Computed values

aqueous-phase [Fe(C3H11N2)(OH)(H2O)4]3+, octahedral, sextet, ligand bound by 1 amine N, protonated at amine N; ligand, in any protonation state: 1,3-diaminopropane by B3LYP-D4/C-PCM with 12 explicit outer waters → mean coordination bond length ⟨Fe–N(amine)⟩ 2.160 angstrom, d_avg(Fe–OH) 1.861 angstrom, mean Fe–O(H2O) bond length 2.116 angstrom, number of H-bonds donated to outer-shell waters 10, hydrogen-bond number NHB (donor: outer waters, acceptor: solute) 3